First-principles data

With optB88-vdW, we obtain for a two-dimensional structure of TlNbOBr4 (C2, #5) (layer number N = 1) an effective mass of electrons of 0.60 m₀.
With rev-vdW-DF2, we obtain for CaMgS2 (Cmcm, #63) an effective mass of electrons of 0.31 m₀.
With PBEsol, we obtain for CaPb4TeSe4 (I4/m, #87) an effective mass of electrons of 0.19 m₀.
With vdW-DF2, we obtain for NaMg2AlSe2S2 (Fmm2, #42) (remark: doubtful: it relaxed to a cell whose proportions differ from the given one's by over 8%) an effective mass of electrons of 0.23 m₀.
With LDA, we obtain for BaPbSrCaTe4 (P2/m) (remark: doubtful) an effective mass of electrons of 0.25 m₀.
Calculations on a two-dimensional structure of SbAt3 (R-3, #148) (2-layer stack) with optB88-vdW yield an effective mass of electrons of 0.26 m₀.
Calculations on Mg5Se4Te (I-4m2) with rVV10 yield an effective mass of electrons of 0.18 m₀.
Calculations on ordered Cd0.8Hg0.2S0.4Se0.6 (R3m, #160) with TASK yield an effective mass of electrons of 0.13 m₀.
Calculations on CsScCdBr6 (P312, #149) with r2SCAN (remark: doubtful) yield an effective mass of electrons of 1.42 m₀.
With PBEsol, we obtain for Ba4SrPbCa2Se6S2 (P1) an effective mass of electrons of 0.43 m₀.
With mBEEF, we obtain for KSnF3 (R-3, #148) an effective mass of electrons of 1.16 m₀.
With r2SCAN, we obtain for ordered Pb2SnTe2.5Se0.5 (C2/m, #12) (remark: doubtful) an effective mass of electrons of 0.15 m₀.
Calculations on GaBiTe2 (R-3m) with r2SCAN yield an effective mass of electrons of 0.15 m₀.
With HSE06, we obtain for K3ScH5F (P1, #1) an effective mass of electrons of 0.97 m₀.
Calculations on Sr2SnTe3 (C2/c) with SOGGA yield an effective mass of electrons of 0.19 m₀.
Calculations on ordered Li4OBr1.5Cl0.5 (Amm2, #38) with r2SCAN yield an effective mass of electrons of 0.48 m₀.
Calculations on MgAl2Te4 (Ama2, #40) with PBEsol yield an effective mass of electrons of 0.19 m₀.
Calculations on In3BP4 (Pmm2) with r2SCAN yield an effective mass of electrons of 0.30 m₀.
Calculations on ordered Lu2Zr1.5Ti0.5O7 (R-3m, #166) with optB88-vdW yield an effective mass of electrons of 0.66 m₀.
With r2SCAN, we obtain for LaSeO (Cmce, #64) an effective mass of electrons of 0.49 m₀.
With PBEsol+U, we obtain for SrV2O6 (C2/c) an effective mass of electrons of 2.48 m₀.
Calculations on ordered Mg0.5Hg0.25Zn0.25Se0.75S0.25 (Cm, #8) with HSE06 yield an effective mass of electrons of 0.17 m₀.
Calculations on ZrS3 (P21/m) with HSE06+D3(BJ) (remark: doubtful) yield an effective mass of electrons of 0.76 m₀.
With revTPSS, we obtain for CuAgB2C8N8 (F-43m) an effective mass of electrons of 4.21 m₀.
Calculations on ordered Cs0.5K0.5CdSb (P-3m1, #164) with TASK yield an effective mass of electrons of 0.07 m₀.
With rSCAN, we obtain for ordered In0.25Al0.75P0.5Sb0.5 (Cm, #8) an effective mass of electrons of 0.14 m₀.
With TASK, we obtain for NiS6F2 (C2/m) (remark: not the ground state) an effective mass of electrons of 1.38 m₀.
With HSE06, we obtain for Mn2CuAs2O8 (P-1, #2) (remark: doubtful) an effective mass of electrons of 5.26 m₀.
Calculations on BiSb3SeTe5 (Cm, #8) with r2SCAN+D3(BJ) yield an effective mass of electrons of 0.14 m₀.
With TASK, we obtain for Rb2CdF4 (I4/mmm, #139) an effective mass of electrons of 0.64 m₀.
Calculations on ordered ZnTe0.4S0.2Se0.4 (P1, #1) with WC yield an effective mass of electrons of 0.10 m₀.
Calculations on ordered Cd0.25Zn0.75S0.75Te0.25 (Cm, #8) with r2SCAN yield an effective mass of electrons of 0.17 m₀.